r2SCAN predicts that the GeO2/Ge(001) heterojunction with Al replacing an interfacial Ge atom (1.55×10¹⁴ per cm²) (remark: a nearly equal site gives another shift; includes band bending; a lone dopant may differ; an idealized interface; this method failed its lab check) has a potential step from the dopant (rise of GeO2's bands against Ge's) of 1.80 eV. r²SCAN+rVV10 with HSE06 band edges predicts that a tetragonal AlGaAs2(001) [zincblende (100)]/tetragonal HfO2(001) junction has a valence offset (film less substrate) of 4.45 eV and a conduction offset (film less substrate) of -0.10 eV. r²SCAN+rVV10 gives a film of Ba(110) on Ta-ended tungsten carbide-type TaN(10−12) a spacing of 2.50 Å. a dielectric-dependent hybrid+SOC gives β-Al0.25In0.25Ga1.5O3/β-AlGaO3 on β-Ga2O3(010) (remark: this method failed a lab check: barrier for holes) a hole barrier from the first layer into the second of -0.003 eV.